Calculated properties

Gd₂In (P6₃/mmc, no. 194) by r2SCAN -> permittivity at 633 nm (ε1) -0.36, permittivity at 633 nm (ε2) 16
ZrPd₂Au (Pmmn, no. 59) by r2SCAN -> states at Fermi level with spin-orbit coupling 0.40 per eV per atom
Ta₃Cr₈In (P3m1, no. 156) by HSE06 -> calculated band gap 0.00 eV
ScTi2Te4 (C2/m) by r²SCAN+rVV10 -> field gradient Vzz (Sc) -2.01 ×10²¹ V/m², field gradient's asymmetry (Sc) 0.43, quadrupole coupling size (Sc) 10.7 MHz, highest NQR line (Sc) 2.25 MHz, field gradient Vzz (Ti) -1.96 ×10²¹ V/m², field gradient's asymmetry (Ti) 0.74
ZrCo₂Pt (P4/mmm, no. 123) by r2SCAN -> net moment 0.45 μB per atom
Fr₃(B₁₂H₁₂)At (R3̄m, no. 166) by r²SCAN with spin–orbit coupling -> valence spin splitting 0.00 meV, valence spin splitting coefficient α 0.00 eV Å, conduction spin splitting 0.00 meV, conduction spin splitting coefficient α 0.00 eV Å
Co₃(AsO₄)₂ (cobalt(II) arsenate) (I4̄, no. 82) by r²SCAN+U shifted to the HSE06 gap -> refractive index at long wavelengths 1.91, electronic permittivity 3.65, refractive index at 589 nm 1.95, birefringence at long wavelengths 0.059, birefringence at 589 nm 0.063, Abbe number 32
Ni₅Cu₇ (Cmmm, no. 65) by r2SCAN -> energy of formation 0.04 eV per atom
CaFe₂AsP (I4mm, no. 107) by r2SCAN -> bulk modulus 61 GPa
CsCuPS₄ (I4/mcm, no. 140) by r²SCAN+rVV10 -> band centre from the valence band top (filled shells, S 3p) -3.12 eV
Ca₂Zn₆Ga (P3̄m1, no. 164) by r2SCAN -> reflectance (450 nm) 66 %, reflectance (550 nm) 70 %, reflectance (633 nm) 77 %, reflectance (650 nm) 78 %
CsMg(NH)(NH₂) (Pnma, no. 62) by r2SCAN -> quadrupole coupling size (Mg) 6.78 MHz, highest NQR line (Mg) 1.96 MHz